Computed values

Sr₂Au₄Ge₃Bi [No. 115] / r2SCAN / distance between the nearest gold and germanium atoms: 2.49 Å / distance between the nearest gold and bismuth atoms: 2.88 Å / distance between the nearest strontium and gold atoms: 3.45 Å
ZnRb₃B₅O₁₀ [No. 14] / r2SCAN / distance between the nearest boron and oxygen atoms: 1.34 Å / distance between the nearest zinc and oxygen atoms: 1.94 Å / distance between the nearest rubidium and oxygen atoms: 2.78 Å
RbPm2F7 [Cmmm] / r2SCAN / distance between the nearest promethium and fluorine atoms: 2.26 Å / distance between the nearest rubidium and fluorine atoms: 3.12 Å
Sn₂Fe [No. 70] / r2SCAN / smallest iron–iron separation d_min: 2.69 Å / distance between the nearest iron and tin atoms: 2.80 Å
Ga₂In₂Ag [No. 72] / r2SCAN / distance between the nearest silver and gallium atoms: 2.72 Å / distance between the nearest indium and gallium atoms: 2.77 Å
Zn₄Pd₄Y₃ [No. 71] / r2SCAN / distance between the nearest palladium and zinc atoms: 2.55 Å / distance between the nearest yttrium and palladium atoms: 2.97 Å
Cu₅Pd₅La₂ [No. 47] / r2SCAN / smallest copper–copper separation d_min: 2.46 Å / distance between the nearest palladium and copper atoms: 2.54 Å / distance between the nearest lanthanum and copper atoms: 3.02 Å
AlY₉Si₃S₂₁ [No. 146] / r2SCAN / distance between the nearest silicon and sulfur atoms: 2.10 Å / distance between the nearest aluminum and sulfur atoms: 2.40 Å / distance between the nearest yttrium and sulfur atoms: 2.65 Å